DFT results

MgHgZnS₃ (P3m1), In on the Hg site (site 2 of 2), on 1 of 8 sublattice sites; DFT (r2SCAN) (remark: doubtful: the moment doesn't fit the electron count, so bands are partly filled on this k-mesh); total magnetic moment per cell: 0.652 μ_B; largest single-site spin moment (m_max): 0.037 μ_B
2H-YCuO₂ (P6₃/mmc), P on the Cu site, on 1 of 8 sublattice sites; DFT (r2SCAN); total magnetic moment per cell: 2 μ_B; largest single-site spin moment (m_max): 0.486 μ_B
B3 MgSe, Cr on the Mg site, Cr doping level: 12.5%; mBJ; total magnetic moment per cell: 4 μ_B; largest single-site spin moment (m_max): 3.694 μ_B
Fe₆Si (R-3m); DFT-PBEsol; total magnetic moment per cell: 46.54 μ_B; largest single-site spin moment (m_max): 2.303 μ_B